Q: What does LAK on r2SCAN geometries give for an O atom (bonded to 1 Ga and 2 Zn at 1.83 to 1.99 Å) in amorphous InGaZnO4 of low density (4.75 g/cm³) (defect-free, quenched sample 8) (remark: such values missed their lab check; a learned potential made the glass; the sign means little, as η is near 1)?
A: The NQCC C_Q for ¹⁷O is 4.71 MHz.